First-principles data

With r2SCAN, we obtain for the (100) surface of Np2Ni2In in P4/mbm (7.0 Å film) (remark: not the ground state) a density of states N(E) averaged over approximately EF ± 0.2 eV of 0.858 states/eV per atom, a spin polarization near EF of 31.01 % and a highest spin moment of any atom of 3.989 μ_B.
Calculations on O4SrW in C2/c, #15 with RS-DDH yield a calculated maximum gap around the Fermi energy of 6.865 eV and a calculated energy of the lowest unoccupied state relative to the highest occupied state of 6.865 eV.
Calculations on the point defect Al_Pb (site 2 of 4) in Pb4Se4SnTe in Cm, #8 (substitution level 1/12) with PET-OMat-S (machine-learned potential) yield a ΔE_sub of 0.34 eV.
Calculations on the point defect Ga_B (site 1 of 3) in hP12-B2W (12.5% Ga substitution) with r2SCAN (remark: doubtful) yield an average nearest-neighbor distance at the 3-coordinate dopant site of 2.123 Å.
With r2SCAN, we obtain for Ge3Ru2 in I4/mmm, #139 a ρ_calc of 9.588 g cm⁻³, an average nearest-neighbor distance of 2.592 Å and an average distance between Ge and its 14 nearest neighbours of 2.847 Å. As measured, Ge3Ru2 (orthorhombic, Pbcn) has a density of 9.23 g/cm³.
With SOGGA, we obtain for Ag3Au2Cu2(110) in Cmmm, #65 (12.0 Å thick film) (remark: doubtful: it includes the strain energy of another functional's geometry) a surface energy σ of 1.39 J/m^2.
With PBEsol, we obtain for the point defect Mg_Ca in CaCu3S3 in R-3, #148 (substitution level 1/4) a density of states N(E) averaged over approximately EF ± 0.4 eV of 0.626 states/eV per atom.
Calculations on AcLa in P4/mmm, #123 with r2SCAN yield a Debye temperature from elastic wave velocities of 122.5 K.
Calculations on Mg3O8V2 in Cmce, #64 with MS-PBEl yield a calculated maximum gap around the Fermi energy of 3.667 eV and a calculated energy of the lowest unoccupied state relative to the highest occupied state of 3.667 eV. When it is measured, the optical gap is 3.85 eV (fundamental absorption boundary, optical absorption).
Calculations on Ti6V6Cr2Cu in Fmmm with MACE-MPA-0 (machine-learned potential) (remark: doubtful: the cell and its end members may not have kept one structure) yield an excess enthalpy over a mechanical mixture of I4/mmm Ti2V2Cu and I4/mmm Ti2V2Cr of 3.295 meV/atom.
Calculations on AgCa2(100) in I4/mmm, #139 (5.5 Å thick film) with r2SCAN+SOC (remark: doubtful) yield a density of states N(E) averaged over approximately EF ± 0.2 eV of 0.850 states/eV per atom.
With PBEsol, we obtain for Mn4AlSnC2 in P-6m2 (remark: not the ground state) a density of states N(E) averaged over approximately EF ± 0.4 eV of 0.719 states/eV per atom, a spin polarization near EF of -16.39 % and a highest spin moment of any atom of 1.767 μ_B.
With OFR2, we obtain for the neutral point defect V_Sc (site 1 of 2) in C4HfSc2Ta in P2/m, #10 (relative to the pure elements, supercell of 32 atoms) (remark: doubtful: it includes the strain energy of another functional's geometry) an E_form of 7.96 eV.
Calculations on Pb4CdSe2Te3 in Cm with HSE06 yield a calculated band gap Eg of 0.87 eV.
With HSE06, we obtain for MnPPd in P-62m, #189 a density of states N(E) averaged over approximately EF ± 0.4 eV of 0.332 states/eV per atom, a spin polarization near EF of -4.91 % and a highest spin moment of any atom of 3.361 μ_B.
With HSE06, we obtain for CaO2V in C2/m, #12 a calculated maximum gap around the Fermi energy of 2.954 eV, a calculated energy of the lowest unoccupied state relative to the highest occupied state of 2.954 eV and a highest spin moment of any atom of 2.373 μ_B.
Calculations on Al3CuPd2 in P4/mmm, #123 with PBEsol (remark: without LO-TO splitting) yield a highest-frequency Γ mode without LO–TO splitting of 325 cm-1.
With PBEsol, we obtain for O4Rb4Rh in C2/m, #12 (remark: doubtful) a hole effective mass mh* harmonically averaged over directions of 5.607 m0.
Calculations on the (110) surface of GaAl2P3 in Cmc21 (7.6 Å film) with SCAN (remark: doubtful: it includes the strain energy of another functional's geometry) yield a surface energy σ of 0.92 J/m^2.
Calculations on the neutral point defect V_N (site 1 of 5) in As3In8N5 in P3m1, #156 (48-atom supercell) with HSE12 yield a density of states N(E) averaged over approximately EF ± 0.4 eV of 0.106 states/eV per atom.
With HSE06, we obtain for the point defect P_Ge (site 1 of 6) in Ge11Sn in P-4m2, #115 (substitution level 1/44) a calculated energy of the lowest unoccupied state relative to the highest occupied state of 0.000 eV.
Calculations on PrCu2Si2 in I4/mmm with r2SCAN yield a mean atomic volume of 16.4 Å^3/atom.
Calculations on Au2CaIn(10-10) in P63/mmc, #194 (12.2 Å thick film) with PBEsol yield a vacuum work function of 3.57 eV.
With PET-MAD-S 1.6 (machine-learned potential), we obtain for Bi substituting for Hg in Cu2HgSnTe4 in I-42m (1 in 4) a ΔE_sub of 0.95 eV.